DFT results

the reaction Si2H6* → SiH3SiH2* + H* on Si-terminated tetragonal WSi2(112) precovered with 12.9 O per nm², 1.24 nm² cell
functional: optB88-vdW//rev-vdW-DF2
remark: the same calculation in rev-vdW-DF2 missed its lab check on clean surfaces' barriers; the surface itself rearranges; may include a further rebuilding of the surface
activation barrier from the adsorbed reactant: 1.39 eV
reverse activation barrier from the separately adsorbed products: 1.54 eV
energy of the transition state relative to the gas-phase reactant: 0.66 eV

CH3CH2I* dissociation to C2H5* + I* on PF3/Ru(0001) with 2.9 PF3 species/nm², simulation cell of 1.02 nm² in the surface plane
functional: r2SCAN+rVV10//rev-vdW-DF2
remark: the same calculation in rev-vdW-DF2 missed its lab check on clean surfaces' barriers
activation barrier from the adsorbed reactant: 0.40 eV
reverse activation barrier from the separately adsorbed products: 2.16 eV
energy of the transition state less that on the clean surface, both relative to the gas: 0.19 eV

dissociation of adsorbed CHCC(O)CHCHCC into adsorbed CHCCCHCHCC and O on Rh(100)
functional: r2SCAN+rVV10//rev-vdW-DF2
remark: the same calculation in rev-vdW-DF2 missed its lab check
activation barrier from the adsorbed reactant: 1.29 eV

CH3CH2CHC(a) → CH3CHCHC(a) + H(a) on RuAl(110)-Al/Ru
functional: r2SCAN+rVV10//rev-vdW-DF2
remark: the same calculation in rev-vdW-DF2 missed its lab check; the slab's lower magnetic state isn't used
activation barrier from the adsorbed reactant: 0.58 eV

reaction Si2Cl6* → 2 SiCl3* on Si-terminated CoSi2(111) precovered with 1.3 iPr-amd per nm², 1.49 nm² cell, iPr-amd: N,N'-diisopropylacetamidinate
functional: rev-vdW-DF2
remark: this method missed its lab check on clean surfaces' barriers; only an estimate, as no saddle converged
activation barrier from the adsorbed reactant: 1.97 eV
energy of the transition state relative to the gas-phase reactant: 1.45 eV

reaction AlH(hfac)* → Al(hfac)* + H* on Al/Cu-terminated η2-CuAl(001) (axes b < c < a), hfac: hexafluoroacetylacetonate
functional: r2SCAN+rVV10//rev-vdW-DF2
remark: the same calculation in rev-vdW-DF2 missed its lab check
activation barrier from the adsorbed reactant: 1.18 eV

the reaction Mo((CH3)3CN)2(N(CH3)2)2* → Mo((CH3)3CN)2(N(CH3)2)* + N(CH3)2* on Mo(321) precovered with 16.2 B per nm², 1.67 nm² cell
functional: rev-vdW-DF2
remark: this method missed its lab check on clean surfaces' barriers; an adsorbed state may be short-lived
activation barrier from the adsorbed reactant: 0.19 eV

dissociation of adsorbed Al(CH3)3F into adsorbed Al(CH3)3 and F on Pt(111)
functional: optB88-vdW//rev-vdW-DF2
remark: the same calculation in rev-vdW-DF2 missed its lab check; a bond is so stretched that an adsorbate may be little more than its pieces; the top lies below the separated reactants or products
activation barrier from the adsorbed reactant: 1.63 eV

the reaction AlH3(N(CH3)3)* → AlH3* + N(CH3)3* on Al/Rh-terminated RhAl(110) precovered with 5.9 Cl per nm², 1.01 nm² cell
functional: rev-vdW-DF2
remark: this method missed its lab check on clean surfaces' barriers; the layer rearranges into a higher form than its reference, and a lower one may exist; the barrier may be too high, as the path starts above the reactants' lowest state; only an estimate, as no saddle converged
activation barrier from the adsorbed reactant: 1.11 eV

the reaction cyclo[CH(SiI2)CHCHCHCH]* → (Cp)* + SiI2* on Si-terminated HfSi(210) (axes b < c < a)
functional: rev-vdW-DF2
remark: this method missed its lab check
activation barrier from the adsorbed reactant: 0.43 eV

the reaction WCl3* → WCl2* + Cl* on W(110)
functional: optB88-vdW//rev-vdW-DF2
remark: the same calculation in rev-vdW-DF2 missed its lab check; the saddle is mainly another motion than the bond's breaking
activation barrier from the adsorbed reactant: 0.41 eV

surface step SiH3CH3* → CH3* + SiH3* on NiSi(111), nickel/silicon-terminated, precovered by 0.6 iPr-dad per nm², 1.54 nm² cell, iPr-dad: 1,4-diisopropyl-1,4-diazabutadiene
functional: RPBE//rev-vdW-DF2
remark: an adsorbed state may be short-lived; a lower path, on which other bonds change too, may exist; the reactant is unbound in this method, so this means little
activation barrier from the adsorbed reactant: 1.94 eV

reaction Al(hfac)I2* → AlI2* + hfac* on Al/Cu-terminated θ-CuAl2(101), hfac: hexafluoroacetylacetonate
functional: r2SCAN+rVV10//rev-vdW-DF2
remark: the same calculation in rev-vdW-DF2 missed its lab check; DFT didn't follow the whole path
activation barrier from the adsorbed reactant: 0.69 eV
energy of the transition state relative to the gas-phase reactant: -1.37 eV

reaction Ru(chd)(CO)3* → Ru(chd)(CO)2* + CO* on Ru/Si-terminated CsCl-type RuSi(110), chd: 1,3-cyclohexadiene
functional: RPBE//rev-vdW-DF2
remark: the reactant is unbound in this method, so this means little
activation barrier from the adsorbed reactant: 0.40 eV

the reaction CHCHCHCHC* → CHCHCH* + CHC* on Si-terminated Mo5Si3(110)
functional: rev-vdW-DF2
remark: this method missed its lab check
activation barrier from the adsorbed reactant: 1.31 eV

SiBrI2* → SiBrI* + I* on the Mo/Si-terminated (110) surface of tetragonal MoSi2
functional: optB88-vdW//rev-vdW-DF2
remark: the same calculation in rev-vdW-DF2 missed its lab check; further bonds break past the saddle
activation barrier from the adsorbed reactant: 0.10 eV

CHCHCCH(a) → C2H2(a) + CHC(a), HfN(100), Hf/N termination
functional: optB88-vdW//rev-vdW-DF2
remark: the same calculation in rev-vdW-DF2 missed its lab check
activation barrier from the adsorbed reactant: 1.30 eV

reaction Sc(acac)3* → Sc(acac)2* + acac* on Al/Sc-terminated Al3Sc(111) precovered with 10.3 Sc per nm², 2.03 nm² cell, acac: acetylacetonate
functional: r2SCAN+rVV10//rev-vdW-DF2
remark: the same calculation in rev-vdW-DF2 missed its lab check on clean surfaces' barriers; the surface itself rearranges; may include the slab's own magnetism; it may split as it lands; the saddle has no imaginary mode on a rigid slab
activation barrier from the adsorbed reactant: 0.49 eV

reaction Ir(MeCp)(cod)* → Ir(cyclo[C(CH2)CHCHCHCH])(cod)* + H* on Ir(111) precovered with 7.4 O per nm², 1.61 nm² cell, cod: 1,5-cyclooctadiene
functional: rev-vdW-DF2
remark: this method missed its lab check on clean surfaces' barriers; includes a transfer of charge that depends on the cell, and is probably overstated
activation barrier from the adsorbed reactant: 1.03 eV

reaction Ti(CH2)(CH3)Cp2* → Ti(CH3)Cp2* + CH2* on Si/Ti-terminated C54-TiSi2(131) (axes a < b < c)
functional: r2SCAN+rVV10//rev-vdW-DF2
remark: the same calculation in rev-vdW-DF2 missed its lab check; an adsorbate's ring lies on the surface, and has nearly left its metal; a lower path, on which other bonds change too, may exist
activation barrier from the adsorbed reactant: 1.11 eV

CHNH2* → CNH2* + H* on the Al-terminated D0₂₃ ZrAl3(110) surface
functional: r2SCAN+rVV10//rev-vdW-DF2
remark: the same calculation in rev-vdW-DF2 missed its lab check
activation barrier from the adsorbed reactant: 0.97 eV

chlorine transfer to the surface (SiCl4* → SiCl3* + Cl*) on Si-terminated NiSi2(111) with an initial Si adatom density of 13.0 nm⁻², simulation cell of 1.15 nm² in the surface plane
functional: optB88-vdW//rev-vdW-DF2
remark: the same calculation in rev-vdW-DF2 missed its lab check on clean surfaces' barriers; the saddle is mainly another motion than the bond's breaking
activation barrier from the adsorbed reactant: 0.50 eV
energy of the transition state relative to the gas-phase reactant: -0.10 eV
energy of the transition state less that on the clean surface, both relative to the gas: -0.20 eV

MoOCl4* → MoCl4* + O* on H-precovered, Si-terminated Mo3Si(110) (14.8 H/nm²), simulation cell of 1.35 nm² in the surface plane
functional: r2SCAN+rVV10//rev-vdW-DF2
remark: the same calculation in rev-vdW-DF2 missed its lab check on clean surfaces' barriers; the layer rearranges into a higher form than its reference, and a lower one may exist; it may split as it lands; the saddle has no imaginary mode on a rigid slab; the saddle is mainly another motion than the bond's breaking
activation barrier from the adsorbed reactant: 0.81 eV

reaction AlH(Cp)* → AlH* + (Cp)* on Al-terminated Ni2Al3(10-11)
functional: RPBE//rev-vdW-DF2
activation barrier from the adsorbed reactant: 0.38 eV

Cl elimination from adsorbed SiHCl3 to adsorbed SiHCl2 on Si-terminated IrSi(011) (lattice axes b < a < c) carrying 7.6 preadsorbed Si/nm², simulation cell of 1.57 nm² in the surface plane
functional: RPBE//rev-vdW-DF2
remark: the saddle is mainly another motion than the bond's breaking; the reactant is unbound in this method, so this means little
activation barrier from the adsorbed reactant: 0.53 eV

the reaction SiCl2OC(CH3)(CHC(CH3)(O))* → SiClOC(CH3)(CHC(CH3)(O))* + Cl* on Sc/Si-terminated ScSi(010) (axes c < a < b)
functional: r2SCAN+rVV10//rev-vdW-DF2
remark: the same calculation in rev-vdW-DF2 missed its lab check
activation barrier from the adsorbed reactant: 0.16 eV